Computed values

Compound  System  Functional  Remark  Adsorption energy (negative if bound) [eV]
CH2F2 adsorbed on amorphous Al2O3 with 7.2 OH per nm²  coverage 0.90 per nm², intact  r²SCAN+rVV10  not checked against measurements; one small patch, and a learned potential made the glass; the surface is metastable, as it has a lower form  -0.60
SiH2Cl2 adsorbed on Si(100)-(2×1), with one NH2 and one H on each dimer, and every NH2 on the same side of the row  coverage 0.85 per nm², intact  rev-vdW-DF2//r²SCAN+rVV10  not checked against measurements; at best metastable, as a reacted form is lower in r2SCAN+rVV10  -0.47
TiF4 on trimethylsilylated α-cristobalite SiO2(101) (2.4 OSiMe3 and 2.4 OH per nm²)  0.61 intact molecules per nm²  HSE06-D3//r²SCAN+rVV10  not checked against measurements; distant slab atoms move, so it may depend on the cell's size; one of several forms of this termination  -0.80
AlCl3 adsorbed on amorphous HfO2 with 6.7 F per nm²  coverage 0.84 per nm², intact  RPBE-D3//r²SCAN+rVV10  not checked against measurements; one small patch, and a learned potential made the glass; counts from the monomer, though the vapour can be largely dimers; the surface is metastable, as it has a lower form  -1.75